We ran HSE06 on Ir₂SrGe₂ (Fmmm) and found that its computed E_gap is 0.00 eV.
When AtCl₃ (Cmc2₁) is calculated with SG4, the computed E_gap is 1.25 eV.